DFT results

[DFT-r2SCAN] amorphous InGaZnO4 (cooled at 270 K/ps), O atom (of a hydroxyl; neighbours Ga at 1.95 Å (which has 4 O), In at 2.29 Å (6 O); H at 0.974 Å; 0.97 Å from the defect) at interstitial H (charge -1; as a hydroxyl; nearest metals Ga at 2.4 Å, In at 2.5 Å, Zn at 2.6 Å, In at 2.7 Å and Zn at 2.7 Å) (remark: such values missed their lab check; a learned potential made the glass; it may ionize in a larger cell; metals trap two of the electrons, and in HSE06 such forms are almost never as stable as charge +1; includes a lasting rearrangement of the glass): C_Q (e²qQ/h) of ¹⁷O = -5.88 MHz, EFG tensor asymmetry = 0.58